Formula  Case  Functional  Remark  ¹⁷O NMR quadrupolar coupling parameter C_Q [MHz]
reduced-density amorphous InGaZnO4 (ρ = 4.75 g cm⁻³)  O atom (bonded to 3 In; 3.22 Å from the defect) at interstitial H (charge +1; as a hydroxyl; nearest metals In at 2.8 Å, In at 2.8 Å, Ga at 2.8 Å, In at 2.9 Å and Ga at 2.9 Å)  LAK on r2SCAN geometries  such values missed their lab check; a learned potential made the glass  5.37